First-principles data

At the r²SCAN level, Ni4Zn5 [I4/mmm] shows a real part of the dielectric function at 633 nm of -4.9 and an Im(ε) at 633 nm of 14.

At the r²SCAN level, Mg3Au2Ga [P4/mmm] shows a real part of the dielectric function at 633 nm of -28 and an Im(ε) at 633 nm of 8.8.

At the r²SCAN level, Sc6RhSn2 [P-62m] shows a real part of the dielectric function at 633 nm of 3.3 and an Im(ε) at 633 nm of 13.

According to r²SCAN, Ca2Rh4ZnSn3 [P-4m2] has a real part of the dielectric function at 633 nm of -6.6 and an Im(ε) at 633 nm of 16.

According to r²SCAN, Ti3Nb13 [Amm2] has a real part of the dielectric function at 633 nm of -4.2 and an Im(ε) at 633 nm of 15.

At the r²SCAN level, K6InO4 [P63mc] shows a real part of the dielectric function at 633 nm of 1.5 and an Im(ε) at 633 nm of 0.29.

According to r²SCAN, Hf3Mn2In [P4/mmm] has a real part of the dielectric function at 633 nm of 15 and an Im(ε) at 633 nm of 24.

At the r²SCAN level, Sc4Ni13C4 [Cmmm] shows a real part of the dielectric function at 633 nm of -2.0 and an Im(ε) at 633 nm of 20.

At the r²SCAN level, LaIrIn [P-62m] shows a real part of the dielectric function at 633 nm of 5.2 and an Im(ε) at 633 nm of 15.

According to r²SCAN, ZrFe4B4 [P42/nmc] has a real part of the dielectric function at 633 nm of 5.4 and an Im(ε) at 633 nm of 25.

At the r²SCAN level, MgPd6Si4 [P-6m2] shows a real part of the dielectric function at 633 nm of -0.67 and an Im(ε) at 633 nm of 14.

According to r²SCAN, Ca3Cu7Ge4 [Imm2] has a real part of the dielectric function at 633 nm of -3.7 and an Im(ε) at 633 nm of 20.

At the r²SCAN level, Pt6Zn5In [Immm] shows a real part of the dielectric function at 633 nm of -4.9 and an Im(ε) at 633 nm of 13.

At the r²SCAN level, Pd2CuAu6 [C2/m] shows a real part of the dielectric function at 633 nm of -11 and an Im(ε) at 633 nm of 14.

At the r²SCAN level, YScPt2Ga4 [Amm2] shows a real part of the dielectric function at 633 nm of 1.4 and an Im(ε) at 633 nm of 23.

According to r²SCAN, Sc3NSe [Cmcm] has a real part of the dielectric function at 633 nm of -0.98 and an Im(ε) at 633 nm of 11.

At the r2SCAN+U level, CaFe2O4-type NaTi2O4 shows a real part of the dielectric function at 633 nm of 4.0 and an Im(ε) at 633 nm of 0.72.

According to r²SCAN, VIr2Al8 [Immm] has a real part of the dielectric function at 633 nm of 9.5 and an Im(ε) at 633 nm of 17.

According to r²SCAN, YCo2AlC [Cmcm] has a real part of the dielectric function at 633 nm of 1.2 and an Im(ε) at 633 nm of 20.

According to r²SCAN, Sr2MgPt3Al4 [P-4m2] has a real part of the dielectric function at 633 nm of -13 and an Im(ε) at 633 nm of 13.

At the r²SCAN level, Mg2IrZn3 [R-3m] shows a real part of the dielectric function at 633 nm of 0.49 and an Im(ε) at 633 nm of 20.

According to r²SCAN, Mg2RhAg2 [Cmmm] has a real part of the dielectric function at 633 nm of -11 and an Im(ε) at 633 nm of 13.

At the r²SCAN level, CoCuGe [P4/nmm] shows a real part of the dielectric function at 633 nm of -3.7 and an Im(ε) at 633 nm of 23.

According to r²SCAN, Sr2CuGa3Sn4 [P-4m2] has a real part of the dielectric function at 633 nm of 0.96 and an Im(ε) at 633 nm of 30.